Calculated properties

1. bare Ru(0001), band of the up-and-down vibration of H bonded to three Ru (mixed with the in-plane vibration of H bonded to three Ru; 3 modes per cell) at the reacting site after the step SiH3* → SiH2* + H* (earlier: SiH4 dissociates at its bond to H), 1.0 nm² cell: r2SCAN+rVV10 (remark: such values missed their lab check in r2SCAN+rVV10; other bonds also changed, which the equation doesn't show; the product may have lower forms) intensity-weighted band center in the harmonic approximation 1300 cm^-1, harmonic wavenumber after deuteration (H → D) 922 cm^-1
2. amorphous Ga-Zn oxide (Ga:Zn = 1:5), Ga atom (with a share of the trapped electrons; neighbours O at 1.87, 1.89 and 1.89 Å; nearest metal Zn at 2.41 Å; 1.49 Å from the defect) at an O vacancy with one H 2.3 Å away (charge -1; as H on metal; the missing O was bonded to 1 Ga and 3 Zn; the metals nearest to the vacant site are Zn at 1.3 Å, Ga at 1.5 Å, Zn at 2.0 Å, Zn at 2.4 Å and Zn at 3.5 Å): r²SCAN (remark: such values missed their lab check; a learned potential made the glass; metals trap two of the electrons, and in HSE06 such forms are almost never as stable as charge +1) quadrupole interaction constant C_Q of the ⁷¹Ga nucleus -16.7 MHz, η_Q 0.49
3. monoclinic zirconia in P2_1/c, nitrogen interstitial, net magnetization 0 μB (q = +1), 1 μB (q = 0), metastable geometry for q = +1: HISS (remark: a lower electronic state was found; one charge is never the lowest (negative U); one vibration describes it poorly; the host also self-traps holes; such values missed their lab check) emission bandwidth at 0 K for hole capture by a center of charge 0 0.45 eV
4. a-InGaO (In:Ga = 1:5), O atom (bonded to 2 Ga; 3.91 Å from the defect) at an O vacancy holding one H (charge -1; as H on metal; the missing O was bonded to 1 In and 2 Ga; nearest metals Ga at 1.3 Å, Ga at 1.8 Å, In at 2.4 Å, Ga at 3.1 Å and Ga at 3.6 Å): LAK on r2SCAN geometries (remark: such values missed their lab check; a learned potential made the glass; the structure isn't a minimum in HSE06; it may ionize in a larger cell; metals trap two of the electrons, and in HSE06 such forms are almost never as stable as charge +1) oxygen-17 quadrupolar coupling C_Q 5.00 MHz
5. magnesium oxide in Fm-3m, native oxygen interstitial, -2 charge state, T_d symmetry: r²SCAN interatomic distance d_O–Mg from the defect O, averaged over 4 adjacent Mg atoms 1.832 angstrom, total spin magnetic moment 0 μB
6. β-Si3N4(0001) with 6.0 NH2 and 6.0 NH per nm², band of the bend of NH bonded to two Si (mixed with the antisymmetric Si-N stretch of NH bonded to two Si; the 2nd highest in wavenumber of 3 such; one mode per cell) at the reacting site before the step N-HfCl3* + NH3 → N-HfCl2(NH2)* + HCl (earlier: HfCl4 binds at N-H and loses Cl as HCl), 1.5 nm² cell: PBEsol (remark: not checked against measurements; rough, from few k-points) I_IR per cell (in-plane, x + y) 260 km/mol
7. OH/H-terminated GaN(10-10) (OH on every top Ga, H on every top N) with 6.1 HF nm⁻² adsorbed, 0.99 nm² surface cell: HSE06//r2SCAN+rVV10 (remark: a rebuilt layer, which a real surface needn't reach) ΔE_vac vs. the unmodified surface (referenced to the potential deep in the slab) -0.55 eV
8. purple plague in Fm-3m, O at a vacancy of Au near Au on Al's site: PBEsol + defect scattering theory (remark: not checked against measurements; spin-orbit coupling would change it) dilute-limit defect resistivity per at.% 18.5 μΩ cm per at.%
9. aqueous [Cu(C4H2O4)(H2O)3]⁻, tetrahedral, singlet, ligand bound by 1 carboxyl O; ligand, in any protonation state: maleate: ωB97M-V/SMD//B3LYP-D4 with 12 explicit outer waters total intrinsic atomic orbital (IAO) charge on the outer waters -0.34 e
10. In-Ga-Zn oxide (amorphous, 1:4:1 metal atomic ratio), In atom (neighbours O at 2.01, 2.05, 2.07 and 2.08 Å; nearest metal Ga at 3.16 Å; 3.41 Å from the defect) at an O vacancy holding one H (charge 0; as H on metal; the missing O was bonded to 3 Ga; nearest metals Ga at 1.8 Å, Ga at 2.1 Å, Ga at 2.3 Å, Zn at 2.8 Å and Ga at 3.1 Å): r²SCAN (remark: not checked against measurements; a learned potential made the glass; this method's Ga and In couplings were 30 to 70% too small in two measured radicals; the isotropic part lacks core polarization; this form is never the stable one in HSE06) isotropic part of the ¹¹⁵In hyperfine tensor 136 MHz, ¹¹⁵In hyperfine coupling tensor principal component (smallest in magnitude) 134 MHz, intermediate-magnitude principal value of the ¹¹⁵In hyperfine tensor 134 MHz, ¹¹⁵In hyperfine coupling tensor principal component (largest in magnitude) 140 MHz
11. gaseous IrMe3, name: trimethyliridium: G0W0@ωB97X-D3(BJ)//ωB97X-D3(BJ) (remark: not checked against measurements) ionisation energy of occupied level 1, counted from the highest, degenerate levels grouped 7.7 eV, ionisation energy of occupied level 2, counted from the highest, degenerate levels grouped 8.0 eV, ionisation energy of occupied level 3, counted from the highest, degenerate levels grouped 11.3 eV, ionisation energy of occupied level 4, counted from the highest, degenerate levels grouped 11.4 eV, ionisation energy of occupied level 5, counted from the highest, degenerate levels grouped 13.7 eV, ionisation energy of occupied level 6, counted from the highest, degenerate levels grouped 14.3 eV
12. interstitial hydrogen in amorphous indium tungsten zinc oxide (In:W:Zn = 3:1:2), E_F at CBM, ½H2 as reference state, 155-atom structure no. 2: HSE06 (relaxed in HSE06) (remark: a learned potential made the glass; not checked against measurements) E_form (q = +1, most stable site) -0.42 eV, minimum formation energy across sites in the -1 charge state, excluding non-hydride configurations at -1 0.04 eV
13. the gas-phase protolysis SnCl3F + HF → SnCl2F2 + HCl: ωB97X-D3(BJ) entropy of activation at 298 K and 1 bar (singlet pathway, from separated reactants) -141.3 J/(mol K), zero-point energy of the singlet transition state relative to the separated reactants -3.7 kJ mol⁻¹
14. alpha-alumina in R-3c, magnesium dopant on an aluminum site complexed with a hafnium dopant on an aluminum site, energetically preferred configuration in each charge state: DD-r2SCAN (remark: the supercell may bias an open shell's anisotropy; not checked against measurements) change in formation energy per unit tensile biaxial strain in the (001) plane for charge state -1 with the Fermi level at the valence band maximum -635 meV/%, formation energy change per unit tensile strain under [100] uniaxial stress, q = -1, E_F at the valence band maximum -224 meV/%
15. Ta2AlC in P63/mmc, La migration by the vacancy mechanism, on Al's site, paired with a vacancy of Al: PBEsol on r2SCAN geometries (remark: not checked against measurements; the host rearranges differently round the pair and the lone vacancy; in the lowest pair an atom of Ta has filled the Al vacancy and left its own site empty) solute–vacancy binding energy (positive = attractive) 0.71 eV
16. BCl3 adsorbed on GaAs(100)-(2×2), ending in As-S pairs, coverage 0.78 per nm², intact: rev-vdW-DF2//r2SCAN+rVV10 (remark: not checked against measurements) ΔE_ads (negative means binding) -0.55 eV
17. protolytic ligand substitution of GaF3(g) with CH3CH(CH3)OH(g) that produces Ga(CH3CH(CH3)O)F2(g) and releases HF(g): ωB97X-D3(BJ) interatomic distance R(Ga-O) of the newly created bond in the first product 1.75 angstrom, MBO(Ga–O) for the new bond in the first product 1.17, Hirshfeld atomic charge of gallium in product 1 0.74 e, r(H–F) for the bond formed in the second product 0.93 angstrom, Mayer bond order of the second product's new hydrogen–fluorine bond 0.97
18. Sb-doped 2H-MoS2 (P63/mmc) with 2.08% of S sites substituted (7.7×10²⁰ cm⁻³), periodically doped bulk layered solid, neutral dopants, cell held at the pristine r2SCAN+rVV10 size and shape, no spin-orbit interaction: LAK on r2SCAN+rVV10 geometries (remark: the same calculation in HSE06 missed its lab check) calculated hole-induced band gap change in the pristine host (jellium model, equal carrier density) 0.005 eV, conductivity effective mass of the undoped host with an equal hole concentration in jellium 0.855 m₀, unscreened free-carrier plasma energy of the dopant-free host under p-type jellium doping to the same carrier concentration 1.11 eV
19. the reaction WCl* → W* + Cl* on Si-terminated tetragonal WSi2(112) precovered with 4.8 I per nm², 1.24 nm² cell: RPBE//rev-vdW-DF2 (remark: the saddle has no imaginary mode on a rigid slab; the surface itself rearranges; the layer rearranges into a higher form than its reference, and a lower one may exist) forward barrier E_a,fwd, referenced to the adsorbed reactant 0.49 eV, change in transition-state energy from the clean surface, with both energies relative to the gas 0.32 eV
20. regular Si-Si bond with added 2 H near the interface of SiO2 on relaxed Si0.5Ge0.5(001), 0.7 Å from interface 2 on the Si0.5Ge0.5 side: HSE06 (remark: one site in one model; not checked against measurements) ΔE(passivation) with H2 molecules as the source or sink of atoms, for ε_F at midgap in Si0.5Ge0.5 (negative values exothermic) -0.01 eV
21. Si3Ge (P-4m2) with In on 0.521% of the Si sites (1.9×10²⁰ cm⁻³), ordered alloy, periodic array of neutral dopants, site beside 2 Si and 2 Ge, at the undoped r2SCAN lattice, site symmetry mm2, no spin-orbit coupling: LAK on r2SCAN geometries (remark: not checked against measurements; another form is close in energy, and other methods may prefer it) number of valence-band holes per acceptor 1
22. aqueous MoO2(OH)-OMoO2OH + F⁻ reaction (Mo–O cleavage, MoO3 cluster model), explicit solvation by 2 further H2O, 1 mol dm⁻³ etchant, mechanism in which the metal first coordinates the new ligand: ωB97M-V/C-PCM//B3LYP-D4 (remark: this method missed its lab check; the metal has fewer neighbors than in many solids, so may react far more easily than its film; the metal may hold too few waters; ωB97M-V's barriers on metals are below measured ones; forms with a further bridge, which can be much lower, were left out) effective activation Gibbs energy at 25 °C (maximum rise above the lowest preceding minimum, reactants included) 50.6 kJ mol⁻¹, log10(k_Eyring/s⁻¹) per bond at 25 °C with 1 mol/L etchant 3.9
23. an As vacancy near the interface of Al2O3 on As-terminated GaAs(001), 6.5 Å into the GaAs from interface 1, the upper As-terminated (001) face of GaAs against Al2O3, at a site bonded to 4 Ga: HSE06 (remark: one site in one model; a metastable level; not converged with the cell's size; this method missed its lab check) ε(0/-1) − E_VBM, GaAs 0.65 eV, CTL (0/-1) depth below the GaAs CBM 0.60 eV, (0/-1) charge transition level above the a-Al2O3 VBM 4.58 eV, E_CBM(a-Al2O3) − ε(0/-1) 0.85 eV
24. (101) face of α-cristobalite (SiO2) bearing 4.9 single silanols (≡Si–OH) per square nanometre, reaction O-H* + Ti(NEtMe)4 → O-Ti(NEtMe)3* + HNEtMe (first ligand exchange), 1.63 nm² supercell: HSE06-D3(BJ)//r2SCAN+rVV10 with a ωB97M-V cluster correction (remark: r2SCAN+rVV10 missed its lab check on barriers; a higher saddle may lie on the way; the saddle covers only a later part of the step) energy barrier from the path's initial state 0.16 eV, transition-state energy relative to the separated reactants -1.26 eV, overall ΔE‡ including the desorption step (greatest rise from any state to any that follows it) 0.32 eV
25. Ge(111) surface with each topmost Ge atom bonded to one H atom, etch step (*Ge)3GeH + F(g) → (*Ge)3Ge• + HF(g) (F• taking H), 1.25 nm² surface cell: rev-vdW-DF2//r2SCAN+rVV10 (remark: not checked against measurements; a state is metallic, and so sensitive to the k-mesh) reaction energy from separated reactants to adsorbed products -3.44 eV, E_des of the gaseous product 0.32 eV
26. w-aluminum nitride, tantalum dopant on an aluminum site, charge state +1, 1 unpaired electron, free-carrier scattering neglected, directionally averaged: PBEsol (partly with r2SCAN force constants) + T-matrix and Boltzmann transport (remark: the same calculation in r2SCAN missed its lab check on dopants that give free carriers; the defect's scattering is probably a little low; leaves out scattering by the defect's spin or reorientation; from a small supercell, whose images affect the defect strongly; the force constants are rough; sensitive to a small gap between the defect's levels) defect concentration n_d that lowers κ_L by 10% at 300 K 1.3e+18 per cm³, defect concentration n_d that lowers κ_L by 50% at 300 K 3.2e+19 per cm³
27. polar orthorhombic Hf0.5Zr0.5O2 (space group Pca2_1) with 9.38% of the cations replaced by Sc and 9.38% by V, zero pressure, single Hf13Zr13Sc3V3O64 SQS realization, uniform (no nucleation or domain walls) switching through the tetragonal phase: PBEsol (remark: the same calculation in r2SCAN+rVV10 missed its lab check; real films switch at far lower fields) forward-switching intrinsic E_c, from the steepest gradient of the energy–polarization path 31.2 MV/cm, ideal coercive field from the steepest point of the switching energy profile, backward 33.9 MV/cm
28. bare hexagonal La2O3(0001), ordered monolayer of the thiol C18H38S (R-SH → RS* + H*, R = octadecyl, H* on a surface anion), 2.99 molecules per nm², 2 per cell: r2SCAN+rVV10 on rev-vdW-DF2 geometries (remark: this kind of calculation missed its lab check; such changes were mostly too negative; includes a rearrangement of the surface) work function change upon coating (vacuum level shift, no band bending) -0.22 eV
29. a CuInP2S6-type monolayer of AgScP2Se6, relaxed from a polar start, dipole pointing up: r²SCAN (remark: the same calculation in r2SCAN+rVV10 missed its lab check; it has no polar well) Δz of the mobile cation above the central plane -0.002 angstrom
30. 4H-silicon carbide in P6_3mc, vanadium dopant on a silicon site complexed with a gallium dopant on a silicon site, energetically preferred configuration in each charge state: r²SCAN (remark: the pair may not be bound; not checked against measurements) (-1/-2) CTL above the VBM 2.35 eV, linear pressure coefficient of ε(-1/-2) − E_VBM 15 meV/GPa, rate of change with pressure of E_C − E_T for the (-1/-2) level -13 meV/GPa
31. antiferrodistortive strontium titanate, vanadium dopant on a titanium site, charge -1, spin 1, about C1 symmetry, nucleus: V with 6 O at 1.96 to 2.03 Å, part of the defect and with the most spin: HSE06 (remark: not checked against measurements; some of the distortion may be the host's own) quadrupole coupling constant e²qQ/h for ⁵¹V 7.92 MHz, quadrupolar asymmetry parameter η_Q 0.05
32. gaseous AlH2(tBu), name: (tert-butyl)dihydridoaluminium: G0W0@ωB97X-D3(BJ)//ωB97X-D3(BJ) ionisation energy of occupied level 1, counted from the highest, degenerate levels grouped 9.3 eV